Computed values

Compound	Symmetry	System	Functional	Remark	Result
gas-phase reaction Ta(NtBu)Cl3 → Ta(NtBu)Cl2 + Cl	-	-	a collision-limit estimate on CCSD(T)//PBE0-D3(BJ)	not checked against measurements	log10 k<sub>∞</sub> (s⁻¹), upper bound, 200 °C -33.7; log10 k<sub>∞</sub> (s⁻¹), upper bound, 300 °C -24.6; log10 k<sub>∞</sub> (s⁻¹), upper bound, 400 °C -18.3
reaction MoOCl<sub>4</sub>* + SiH<sub>3</sub>* → MoOCl<sub>3</sub>* + SiH<sub>3</sub>Cl* on the Si-terminated Mo<sub>3</sub>Si(110) surface	-	-	optB88-vdW//rev-vdW-DF2	the same calculation in rev-vdW-DF2 missed its lab check; further bonds break past the saddle	activation energy relative to the separately adsorbed reactants 0.56 eV
LaAl<sub>4</sub>	I4/mmm, #139	r²SCAN geometry	HSE06	-	mean Fermi velocity v<sub>F</sub> 7.87 ×10⁵ m/s
gaseous Si(CH2tBu)(OMe)3	-	-	PBE0-D3(BJ)	-	r(Si-C) between the central atom and the ligand 1.860 Å; shortest Si-O bond length (center to ligand) 1.632 Å; largest Si-O separation between central Si and a ligand O 1.643 Å; IAO partial charge of the central Si atom 1.67 e; q<sub>Bader</sub>(Si), central atom 3.16 e
hexafluoroacetylacetone (enol) adsorbed on 4H-SiC(0001), with one H on each top Si atom	-	coverage 1.02 per nm², intact	RPBE-D3//r²SCAN+rVV10	not checked against measurements	energy of adsorption, negative when adsorption is favorable -0.35 eV
antipolar Pbca HfO<sub>2</sub> (100) slab in vacuum (6 cation layers)	-	indexing cell 10.0 Å × 5.2 Å × 5.0 Å, HF uptake of 2 per 26 Å² per side	HSE06 on r²SCAN+rVV10 geometries	not checked against measurements; sensitive to the arrangement of H	absolute difference in E<sub>vac</sub> between the top and bottom surfaces 0.00 eV; IP − IP_bare (each from the bulk valence band edge and averaged over both faces) 0.23 eV
Σ9 (771)/(-5-57)[1-10] asymmetric tilt grain boundary in rock-salt TiN	-	-	PBEsol	not checked against measurements; a lower structure may exist	γ<sub>GB</sub> 2.800 J/m²
surface-bound SiH<sub>2</sub>SiH<sub>2</sub> on (210)-oriented HfSi (silicon termination, axial lengths b < c < a)	-	-	rev-vdW-DF2	-	nearest-neighbor distance from adsorbate Si to surface Si 2.37 Å; minimum adsorbate–surface Si–Hf distance 2.70 Å; minimum adsorbate–surface H–Hf distance 2.11 Å; longest Si–H bond in the adsorbed species 1.60 Å; adsorbate Si–Si bond length 2.56 Å
gas-phase reaction SiCl(OMe)3 → Si(OMe)3 + Cl	-	-	a collision-limit estimate on r²SCAN-D4//PBE0-D3(BJ)	not checked against measurements	log10 k<sub>∞</sub> (s⁻¹), upper bound, 200 °C -36.6; log10 k<sub>∞</sub> (s⁻¹), upper bound, 300 °C -27.2; log10 k<sub>∞</sub> (s⁻¹), upper bound, 400 °C -20.6
non-crystalline In<sub>2</sub>O<sub>3</sub>	-	In atom (bonded to 5 O at 2.02 to 2.23 Å), pristine, quenched model 4	LAK on r²SCAN geometries	such values missed their lab check, which had only other elements; a learned potential made the glass	¹¹⁵In C_Q -236 MHz
non-crystalline In-Ga oxide of metal composition In:Ga = 1:2	-	O atom (bonded to 1 In and 2 Ga; 3.30 Å from the defect) at interstitial H (charge -1; as a hydroxyl; nearest metals Ga at 2.3 Å, Ga at 2.6 Å, Ga at 2.7 Å, In at 2.8 Å and Ga at 3.1 Å)	r2SCAN	such values missed their lab check; a learned potential made the glass; metals trap two of the electrons, and in HSE06 such forms are almost never as stable as charge +1; includes a lasting rearrangement of the glass	C_Q(¹⁷O) 2.32 MHz; EFG tensor asymmetry 0.77
ScRu2	P63/mmc	-	r²SCAN+SOC	not checked against measurements	areal ballistic conductance for transport normal to the (0001) plane 0.893 ×10¹⁵ S/m²; areal ballistic conductance for transport normal to the (10-10) plane 0.566 ×10¹⁵ S/m²; areal ballistic conductance for transport normal to the (11-20) plane 0.583 ×10¹⁵ S/m²; areal ballistic conductance for transport normal to the (10-11) plane 0.684 ×10¹⁵ S/m²; mean ballistic G/A, averaged over all planes 0.717 ×10¹⁵ S/m²
clean Pt(111) surface	-	trimethoxy(propyl)silane adsorbed, surface cell area 1.07 nm²	optB88-vdW//r²SCAN+rVV10	not checked against measurements; its electronic state is in doubt	non-dissociative adsorption energy (negative if bound) -1.28 eV
interstitial Ru in OSG (SiCOH) (a quarter of bridging linkages CH<sub>2</sub>)	-	charge +3, Fermi level at the gap centre, ⟨lowest-energy site⟩ averaged over the simulation cells	r²SCAN+rVV10 on r²SCAN geometries	not checked against measurements; the glass is a bond-switching model; an electronic state is unsure	formation energy with μ_Ru = E(bulk Ru) 11.48 eV; solution energy relative to a free Ru atom 4.81 eV
solid molybdenum formation via MoF<sub>6</sub>(g) + 3/2 N<sub>2</sub>H<sub>4</sub>(g) → Mo(s) + 3/2 N<sub>2</sub>(g) + 6 HF(g)	-	-	rev-vdW-DF2	this method missed its lab check, putting depositions too far uphill	electronic reaction energy ΔE<sub>r</sub> 1.12 eV; free energy change of the reaction at 200 °C, 1 bar of each gas -2.59 eV; free energy change of the reaction at 300 °C, 1 bar of each gas -3.28 eV; free energy change of the reaction at 400 °C, 1 bar of each gas -3.99 eV
amorphous Al<sub>2</sub>O<sub>3</sub> (7.2 OH/nm²) after the reaction Ru(dmbd)(CO)<sub>3</sub> → Ru(dmbd)(CO)<sub>2</sub>* + CO	-	reaction Ru(dmbd)(CO)2* + H2 → RuH(CO)2(dmbd·H)*, surface cell area 1.11 nm²	r²SCAN+rVV10	not checked against measurements; a higher saddle may lie on the way; an unconfirmed saddle; one patch of a glass that a learned potential made; the slab has a lower form	E<sub>a</sub> from the adsorbed state 1.01 eV; E<sub>TS</sub> relative to the separated reactants 0.91 eV